DFT-PBEsol gives WTi2Si2C5 (R3m) a D(E) averaged from about 0.2 eV below to about 0.2 eV above EF of 0.333 states/eV per atom.
r2SCAN+rVV10 gives BN (P-6m2, no. 187) (+3% [1-100] uniaxial strain) an average transverse strain of -0.290 %.